Compound & Space group & System & Functional & Remark & Calculated gap between the highest occupied and lowest unoccupied levels [eV] \\
\hline
C & - & oxygen substitutional (OC) in a sheet, 1 out of 32 & DFT-HSE06 & - & 0.809 \\
In$_{2}$GaN$_{3}$ & P3m1, trigonal & neutral gallium monovacancy (VGa) (site 1 of 2), supercell of 36 atoms & rSCAN & - & 0.000 \\
Y$_{2}$Sc$_{2}$AlN$_{5}$ & R3m, rhombohedral & carbon at the nitrogen position (CN) (next to 3 Al and 3 Y), dopant: C, 20% & DFT-PBE & doubtful: the moment doesn't fit the electron count, so bands are partly filled on this k-mesh & 0.000 \\
Pb5CdTe6 & P-1 & neutral Te vacancy (next to 6 Pb), 24-atom cell & DFT (LDA) & - & 0.086 \\